Calculated properties

Within DFT-r2SCAN, the ordered Sc0.125Ga0.875N(023) surface (Cm, monoclinic) is found to have a surface energy of 1.79 J/m². Ag2 Cd1 S1 Se3 Sn1 (Cm, monoclinic) was studied in the study of doping limits (r2SCAN+rVV10, against HSE06's band edges), where its n-type Fermi-level pinning position below the conduction band edge equals 0.01 eV and its p-type doping limit above the VBM equals 0.25 eV. Mg1 Pd1 Sm1 (P-62m, hexagonal) was studied in DFT-r2SCAN, where its bulk modulus B equals 72 GPa. Within DFT-HSE06, lithium aluminate (LiAlO2) (I-42d, tetragonal) is found to have a theoretical E_gap of 6.97 eV. Within DFT-HSE06, Ca3 Cu12 Mg1 O48 Sn16 (Fmm2, orthorhombic) is found to have a high-frequency dielectric constant ε∞ of 4.21. Br3 Ca1 In1 (Cmcm, orthorhombic) was studied in DFT-HSE06, where its theoretical minimum direct band gap equals 4.03 eV and its theoretical Eg^SOC equals 3.72 eV. Tl2Ca3Cl8 (C2/m) was studied in DFT-r2SCAN, where its cell volume per atom equals 32.5 A^3/atom. Co1 Sc2 Si2 (C2/m, monoclinic) was studied in DFT-r2SCAN, where its ρ_calc equals 4.24 g/cm^3, its formation energy with respect to competing phases equals 2 meV atom⁻¹, its cohesive energy equals 5.24 eV per atom and its electronic DOS g(EF) equals 0.45 per eV per atom.